Computed values

1. Hf3V2Se9Te (space group #156): MS-PBEl density of states within about 0.4 eV of the Fermi level 0.303 states/eV per atom, spin polarisation near the Fermi level 61.37 %, largest spin moment on one atom 1.500 μB
2. Zr2InS4 (space group #10): vdW-DF-cx density of states within about 0.4 eV of the Fermi level 0.353 states/eV per atom
3. ordered W0.75Mo0.25Si2 (space group #123), neutral missing tungsten atom (site 1 of 2), 48-atom cell: hybrid DFT (HSE06) density of states within about 0.4 eV of the Fermi level 0.098 states/eV per atom
4. V4W3Mn (space group P4/mmm), neutral V-on-Mn antisite, 32-atom cell: hybrid DFT (HSE06) density of states within about 0.4 eV of the Fermi level 0.628 states/eV per atom
5. Hg2NbF6 (space group #162): hybrid DFT (HSE06) density of states within about 0.4 eV of the Fermi level 0.079 states/eV per atom
6. IrIn6 (space group #123): SCAN+rVV10 density of states within about 0.4 eV of the Fermi level 0.427 states/eV per atom
7. Y2Ir3Ga (space group R-3m), Ge substituting for Ga, 1 in 4: DFT (LDA) density of states within about 0.4 eV of the Fermi level 0.611 states/eV per atom
8. HfAsP (space group #129), scandium-on-hafnium substitution, 1 in 8: DFT (r2SCAN) density of states within about 0.4 eV of the Fermi level 0.313 states/eV per atom
9. CoTi2Si2 (space group #127), neutral missing titanium atom, 30-atom cell: hybrid DFT (HSE06) density of states within about 0.4 eV of the Fermi level 0.304 states/eV per atom
10. SrAuBi (space group #216): DFT (r2SCAN) density of states within about 0.4 eV of the Fermi level 0.128 states/eV per atom
11. Ca2MgPd3As4 (space group P-4m2), Au substituting for Pd (4-fold site), 1 in 12: r2SCAN+SOC density of states within about 0.4 eV of the Fermi level 0.342 states/eV per atom
12. VHf4TaC6 (space group #1): HISS density of states within about 0.4 eV of the Fermi level 0.217 states/eV per atom
13. alpha-Cr: hybrid DFT (HSE06) density of states within about 0.4 eV of the Fermi level 0.430 states/eV per atom
14. Sr3ZnN (space group #221): HISS density of states within about 0.4 eV of the Fermi level 0.552 states/eV per atom
15. TaW2MoSe8 (space group #8), tellurium-on-selenium substitution (site 8 of 8), 12.5% Te: HISS density of states within about 0.4 eV of the Fermi level 0.158 states/eV per atom
16. RuPtNi2Al4 (space group P4/mmm): DFT (PBEsol) density of states within about 0.4 eV of the Fermi level 0.388 states/eV per atom